Calculated properties

r2SCAN+rVV10 predicts that NiAl(110) on NiGe(011) (MnP structure) has a work of separation of 2.32 J/m², a work of adhesion (at most twice the metal's surface energy) of 2.32 J/m², a contact angle of 81 degrees and a spacing of 1.72 Å.
r2SCAN+rVV10 predicts that Im-3m Fe(110) on I41/a SrMoO4(112) (remark: this method failed a lab check: work of separation) has a work of separation of 1.22 J/m².